We ran HISS on an O vacancy with added H and F near the interface of HfO2/SiO2 on Si(001) (located 0.1 Å into the amorphous SiO2 film from interface 1, the upper (001) silicon surface) (remark: one site in one model; shallow levels aren't counted) and found that its stable charge q for EV ≤ EF ≤ EC of Si is 0.00 e.